Simulation summary

Within r²SCAN+rVV10, PdTeS [P3m1] is found to have a magnetic moment of 0.00 μB/atom.

Within DFT-r2SCAN, cesium palladium silver sulfide (CsPd12Ag3S2) [P-3] is found to have a magnetic moment of 0.00 μB/atom.